Compound & Symmetry & System & Functional & Conduction band minimum below the vacuum level [eV] \\
\hline
Pb$_2$CaTe$_3$ & - & film with its surfaces parallel to the (010) planes, roughly 10 Å in thickness, outermost Ca sites occupied by Sr & PBEsol & 3.35 \\
InCdAsS & R3m & (11-20) facet, 10.6-Å-thick slab & LDA & 4.61 \\
CdI2-type CaI2 & P-3m1 & sheet, 1 layer & r2SCAN+D3(BJ) & 2.68 \\
Sc$_2$Se$_2$Te & Immm & (100) facet, 7.8-Å-thick slab & HSEsol & 3.78 \\
RhCs$_2$F$_4$Cl$_2$ & I4/mmm & (100) facet, 10.4-Å-thick slab & r2SCAN & 6.28 \\
Cd$_2$SeTe & Pmn2$_1$ & (100) facet, 6.7-Å-thick slab & PBEsol & 3.95 \\
Al4PAsSb2 & P3m1 & (11-20) surface, 8.3 Å film & LDA & 4.08 \\
CdSn3Se4 & R-3m & (10-10) surface, 3.6 Å film & LDA & 4.73 \\
WMg$_3$O$_6$ & P2$_1$/c & (010) facet, 10.6-Å-thick slab & LAK & 2.67 \\
VCuO$_3$ & Cm & (010) facet, 9.4-Å-thick slab & r2SCAN & 4.68 \\
CsKPdH4 & I-4m2 & (100) surface, 12.1 Å film & AM05 & 1.36 \\
HfIn$_2$SiO$_7$ & Cm & (010) facet, 4.4-Å-thick slab & HISS & 3.34 \\